Simulation summary

Calculations on gaseous GaCl2(dmae) (name: dichloro(2-dimethylaminoethoxo)gallium) with G0W0@ωB97X-D3(BJ)//ωB97X-D3(BJ) (remark: not checked against measurements) yield a binding energy of occupied level 20 (counted from the highest, with levels of like energy grouped) of 24.5 eV, a binding energy of occupied level 21 (counted from the highest, with levels of like energy grouped) of 26.5 eV, a binding energy of occupied level 22 (counted from the highest, with levels of like energy grouped) of 26.6 eV, a binding energy of occupied level 23 (counted from the highest, with levels of like energy grouped) of 30.0 eV and a binding energy of occupied level 24 (counted from the highest, with levels of like energy grouped) of 30.8 eV.
Calculations on an F atom (bonded to Zr of the surface) of reacted SiMe3F (split into C3H9Si (on O) and F (on Zr)) on bare monoclinic ZrO2(-111) (coverage 0.75 per nm²) with r2SCAN ΔSCF on r2SCAN+rVV10 geometries (remark: not checked against measurements; other products may be lower) yield a core-level F 1s binding-energy shift (relative to F bonded to Si in gaseous SiMe3F) of -2.86 eV, an initial-state part of the F 1s shift (relative to F bonded to Si in gaseous SiMe3F) of -0.48 eV and a final-state (screening) part of the F 1s shift (relative to F bonded to Si in gaseous SiMe3F) of -2.38 eV.
With PBEsol ΔSCF on r2SCAN+rVV10 geometries, we obtain for a surface O atom (bonded to H and Ga, and to Ga of the adsorbate; 0.3 Å below the adsorbate-free surface's top heavy atom) beside the adsorbed product of the step O-GaEt2* + N2O → O-GaEt(OEt)* + N2 (earlier: GaEt3 binds at O-H and loses Et as C2H6) on OH-terminated β-Ga2O3(010) with 5.8 terminal and 5.8 bridging hydroxyls per nm² (at a coverage of 0.73/nm²) (remark: its lab check passed, but had no case like this; the product may have lower forms) a core-level O 1s binding energy (from the vacuum level of the adsorbate-free surface, calibrated to one measured line) of 537.72 eV and a core-level O 1s binding-energy shift (relative to the substrate's own line) of 1.95 eV.
Calculations on the first transition state in the aqueous cleavage of the B-O bond of B(OH)2-OSi(OH)3 (a cluster model of borosilicate glass) by OH⁻ (no further explicit waters, etchant at 1 mol/L, associative path; at this point: B-O forms and H transfer) with ωB97M-V/SMD//B3LYP-D4 yield a B-O Wiberg bond order (bond to the leaving group) of 0.90, an intrinsic atomic orbital charge on the central B of 0.92 e, an intrinsic atomic orbital charge on the leaving O of -0.91 e and a B-O Wiberg bond order (forming bond) of 0.31.
Calculations on the reaction W-O + H2S → W-SH + H-O of one molecule with one W-O bond in amorphous-phase WO3 (at one 1.7 Å bond picked for a low transition state, with the attacked W bonded to 4 O, and the leaving O to 1 W) with rev-vdW-DF2 on r2SCAN+rVV10 geometries (remark: barely checked against measurements; a learned potential made the glass; other bonds change too; its cells are open ones, with large voids; probably about 0.2 eV too low, to judge by coupled cluster on molecules; the search is unsure in glasses with a metal; the attacked bond doesn't fully break) yield a transition-state energy (relative to the free gas and the empty glass) of -0.21 eV.
With r2SCAN-D4//ωB97X-D3(BJ), we obtain for the gas-phase dissociative ionization e⁻ + Zr(OMe)4(PH3) → Zr(OMe)4 + PH3⁺ + 2 e⁻ (remark: not checked against measurements) a thermochemical threshold energy at 0 K of 9.78 eV.
With LAK on r2SCAN geometries, we obtain for a Ga atom (bonded to 5 O; 3.33 Å from the defect) at an O vacancy holding two H (charge +2; as one H on metal and a hydroxyl; the missing O was bonded to 2 In, 1 Ga and 1 Zn; nearest metals Zn at 2.0 Å, In at 2.2 Å, In at 2.3 Å, Ga at 2.5 Å and In at 3.4 Å) in amorphous InGaZnO_x (In/Ga/Zn molar ratio 1/2/1) (remark: such values missed their lab check; a learned potential made the glass) a quadrupole coupling C_Q of ⁷¹Ga of 13.4 MHz.
Calculations on a bilayer heterojunction with a ZrS2 top layer and a polar CuGaP2Se6 bottom layer (commensurate √3×√3/1×1 stack, 30° relative rotation, matching strain applied to the polar layer, its dipole moment directed towards ZrS2, which faces its copper side) with optB86b-vdW (remark: not checked against measurements) yield a valence band maximum relative to the vacuum above of -5.695 eV and a conduction band minimum relative to the vacuum above of -5.459 eV.
Calculations on cleavage of one Mo–N(CH3)2 bond in adsorbed Mo((CH3)3CN)2(N(CH3)2)2 to give Mo((CH3)3CN)2(N(CH3)2)* + N(CH3)2* on the Mo(110) slab precovered by 4.6 CO species per nm² (simulation cell of 1.75 nm² in the surface plane) with harmonic transition-state theory on r2SCAN+rVV10//rev-vdW-DF2 (remark: the same calculation in rev-vdW-DF2 missed its lab check on clean surfaces' barriers; any barrier to entering the layer is left out; may be too fast, as any rise to the separated fragments isn't counted) yield a log10 of the reaction probability per collision from the gas (300 °C, if the layer doesn't block it) of 0.0.
Calculations on the band of the bend of OH bonded to Si (mixed with the Si-O stretch of OH bonded to Si; motion of the slab's own bonds; 2 modes per cell) at the reacting site after the step O-H* + MoO2Cl2 → O-MoO2Cl* + HCl on Si0.5Ge0.5(100), with OH on each dimer's Si and H on its Ge, on alternate sides of the row (lateral cell size 1.2 nm²) with r2SCAN+rVV10 (remark: one random arrangement of the alloy; the product may have lower forms) yield a share of the named motion in the band of 58 %.
Calculations on antipolar orthorhombic (Pbca) HfO2 co-doped with 6.25 cat.% Y and 6.25 cat.% Nb (coherent with the (001) plane of the polar phase at 0% biaxial strain, in its own most stable orientation, one SQS supercell (Hf28Y2Nb2O64)) with r2SCAN+rVV10 (remark: not checked against measurements) yield a calculated band gap (counting any defect levels) of 3.61 eV.
With r2SCAN+rVV10, we obtain for the reaction SiH2Cl2(g) → SiH2Cl* + Cl* (dissociative adsorption; SiH2Cl goes to the N rest atom and Cl to the Al adatom) at an adatom and the nearest rest atom (bare Al and bare N) on clean AlN(000-1)-(2×2) with Al adatoms (1.00 nm² slab cell) a length of the new Si-N bond in the product of 1.71 Å and a length of the new Cl-Al bond in the product of 2.12 Å.
Calculations on CoSi2 (space group Fm-3m) (fluorite-type structure, in tension along [211], other stresses relaxed) with r²SCAN (remark: this method missed its lab check; in r2SCAN an instability sets in before the peak) yield an ideal tensile strength (first peak of the true stress) of 32.6 GPa and a ratio of the ideal strength to the Young's modulus of 0.149.
With HSE06 on r2SCAN+rVV10 geometries, we obtain for P-3m1 HfS2 doped with 1.7×10^21 cm^-3 V on Hf sites (11.1% substitution) (bulk layered structure, periodically repeated neutral impurities, r2SCAN+rVV10 lattice of the pure host, spin-orbit coupling not included) (remark: not checked against measurements) a magnetic moment per dopant of 1 μB, a magnetic moment on V of 1.14 μB and a magnetic moment on V's neighbors of -0.14 μB.
Calculations on oxygen-site sulfur next to zinc-site sodium in zinc(II) oxide (charge 0, spin 1/2, about C3v symmetry, nucleus: Zn with 4 O at 1.94 to 2.01 Å, 5.04 Å from the atom with the most spin, mean of 3 alike) with DD-PBE0 on HSE06 geometries (remark: this charge is never the stable one) yield a quadrupole coupling eQVzz/h of ⁶⁷Zn of 5.36 MHz and a net spin on the atom (in its Voronoi cell) of 0.002 electrons.
Calculations on the reaction Ti(OiPr)4 → Ti(OiPr)3* + OiPr* (dissociative adsorption) on (101)-oriented anatase TiO2 with a clean surface (1.16 nm² slab cell) with rev-vdW-DF2//r2SCAN+rVV10 (remark: r2SCAN+rVV10 missed its lab check on barriers; a higher saddle may lie on the way; crowded by its periodic images; the saddle covers only a later part of the step) yield an activation barrier (from the adsorbed state) of 0.08 eV, a transition-state energy (relative to the separated reactants) of -2.00 eV and an overall barrier (largest rise from any state to a later one) of 0.08 eV.
With HSE06 on r2SCAN geometries, we obtain for a Zn atom (bonded to 4 O; 2.38 Å from the defect) at an O vacancy (charge 0; the missing O was bonded to 2 Ga and 1 Zn; nearest metals Ga at 1.4 Å, Ga at 1.6 Å, Zn at 2.4 Å, Ga at 3.1 Å and Ga at 3.3 Å) in a-Ga-Zn-O (cation ratio Ga:Zn = 2:1) (remark: such values missed their lab check; a learned potential made the glass) a quadrupole coupling C_Q of ⁶⁷Zn of -27.5 MHz.
Calculations on an O atom (bonded to 1 In and 2 Zn; 2.73 Å from the defect) at an O vacancy holding one H (charge -1; as H on metal; the missing O was bonded to 2 In, 1 Ga and 1 Zn; nearest metals Ga at 2.1 Å, In at 2.2 Å, Zn at 2.2 Å, In at 2.4 Å and Zn at 3.2 Å) in amorphous InGaZnO_x (In/Ga/Zn molar ratio 1/3/2) with HSE06 on r2SCAN geometries (remark: such values missed their lab check; a learned potential made the glass; it may ionize in a larger cell; metals trap two of the electrons, and in HSE06 such forms are almost never as stable as charge +1) yield a quadrupole coupling C_Q of ¹⁷O of 6.14 MHz.
With DD-PBE0 on HSE06 geometries, we obtain for substitutional beryllium next to substitutional arsenic in carbon (space group Fd-3m, No. 227) (charge 0, spin 1/2, about C3v symmetry, nucleus: As with 3 C at 1.80 Å and 1 Be at 1.89 Å, part of the defect and with the most spin) (remark: the isotropic part lacks core polarization) an isotropic ⁷⁵As hyperfine coupling a of 1527 MHz and an axial ⁷⁵As hyperfine coupling b (A∥ = a + 2b) of 121 MHz.
With r²SCAN, we obtain for zinc blende BeO with Zn on 4.17% of the cation sites (stress-free, one quasi-random Be46Zn2O48 cell) (remark: not checked against measurements) a lattice constant a of 3.830 Å.
With ωB97M-V/SMD//B3LYP-D4, we obtain for the second intermediate in the aqueous cleavage of the Si-N bond of Si(OH)3-NH2 (a cluster model of silicon nitride) by OH⁻ (2 further explicit waters, etchant at 1 mol/L, associative path; at this point: adduct) a Si-N Wiberg bond order (bond to the leaving group) of 0.38, an intrinsic atomic orbital charge on the central Si of 1.85 e and an intrinsic atomic orbital charge on the leaving N of -0.77 e.
Calculations on SiCl4* → SiCl3* + Cl* on NiSi(111) (Ni/Si-terminated) with 0.6 nm⁻² of preadsorbed 1,4-diisopropyl-1,4-diazabutadiene (1.54 nm² cell, iPr-dad: 1,4-diisopropyl-1,4-diazabutadiene) with harmonic transition-state theory on RPBE//rev-vdW-DF2 (remark: the saddle is mainly another motion than the bond's breaking; may be too fast, as any rise to the separated fragments isn't counted; the reactant is unbound in this method, so this means little) yield a log10 of the forward rate constant in s⁻¹ (200 °C) of 4.8, a log10 of the forward rate constant in s⁻¹ (300 °C) of 6.2 and a log10 of the forward rate constant in s⁻¹ (400 °C) of 7.1.
With RPBE on rescaled r2SCAN geometries, we obtain for one Br atom captured by the Al monovacancy in Ni2Al3 (space group P-3m1, No. 164) (lowest-energy V_Al site, Br coordination: 5 Ni + 3 Al, incl. E_f(V_Al), μ_Br from Br2(g), μ_Al from pure Al) (remark: not checked against measurements) a solution energy (without zero-point energy) of 3.14 eV and a solution energy (with zero-point energy from r2SCAN) of 3.15 eV.
Calculations on the gas-phase ligand exchange MoO2(acac)2 + SiH2Cl2 → MoO2(acac)Cl + SiH2ClOC(CH3)(CHC(CH3)(O)) (acac: acetylacetonate) with transition-state theory with Eckart tunneling on PW6B95-D3(BJ)//ωB97X-D3(BJ) (remark: not checked against measurements; part of the path wasn't followed, so the barrier may be higher) yield a log10 of the rate constant in cm³ molecule⁻¹ s⁻¹ (100 °C, high-pressure limit) of -27.2, a log10 of the rate constant in cm³ molecule⁻¹ s⁻¹ (200 °C, high-pressure limit) of -24.8, a log10 of the rate constant in cm³ molecule⁻¹ s⁻¹ (300 °C, high-pressure limit) of -23.2 and a log10 of the rate constant in cm³ molecule⁻¹ s⁻¹ (400 °C, high-pressure limit) of -22.1.